formula & method & result \\
\hline
Mo Σ11(113) grain boundary with S at interstitial site 1 & PET-MAD (a learned potential) & ΔE_seg per defect -2.49 eV; GB energy 0.559 J/m²; GB expansion eGB 0.546 Å \\
Σ5(310) grain boundary in Cu with S at interstitial site 1 (2-fold supercell) & PET-MAD (a learned potential) & ΔE_seg per defect -0.516 eV; GB expansion eGB 0.566 Å \\
substitutional S on Si site 1 of plane 2, with 4 Si nearest neighbors, in sample 1 of an amorphous Ti0.33Si0.67 contact to Si & a tunnelling model on r²SCAN (VASP, relaxed) & common logarithm of the specific contact resistance ρc in Ω·cm² -9.38 \\
oxygen on Ru(0001), after 4 L of O2 at 200 K & kinetic Monte Carlo on r²SCAN (our DFT code, lattice side: 16, runs: 6) & oxygen coverage θO 0.15 ML \\
C in a void of the film (site 3, with 1 Ti and 4 Si as neighbours) at a contact of amorphous Ti0.50Si0.50 on Si, sample 2 & r2SCAN & change in volume relative to the undoped structure 10.2 Å^3; energy retained once the dopant has been removed -0.013 eV; residual volume change after dopant removal (absolute value) 10 Å^3 \\
hydrogen-decorated Σ11(113) boundary in rhodium (interstitial site no. 1, supercell of 2 base cells) & r2SCAN & ΔE_seg per defect -0.169 eV; GB energy 0.388 J/m²; GB expansion eGB 0.173 Å \\
Si jump around site 24 (Si-O-Si bond angles of 141° and 145°) along O-Si⁴⁺-O in Si(111)/SiO2 interface model A & PET-MAD (a learned potential) & formation energy with the atom's chemical potential taken in crystalline Si 4.03 eV; energy change ΔE of the diffusion jump 0.275 eV \\
substitutional B on Si site 2 of plane 3, with 4 Si nearest neighbors, in sample 10 of an amorphous Ti0.50Si0.50 contact to Si & r2SCAN & change in volume relative to the undoped structure -9.72 Å^3; energy retained once the dopant has been removed 0.00066 eV; residual volume change after dopant removal (absolute value) 0.072 Å^3 \\